First-principles data

CdMg4O6Zn in Pm, monoclinic; mBEEF; atomic volume 15.4 Å³/atom
AgAlMg2Te4 in I-42m, tetragonal; PBEsol (remark: without LO-TO splitting); highest optical phonon frequency at Γ 304 cm⁻¹
As4GeK3RbSn in P1, triclinic; LDA; calculated bandgap energy 0.62 eV
As2Bi2STe5 in R3m, rhombohedral; B3PW91; calculated bandgap energy 1.06 eV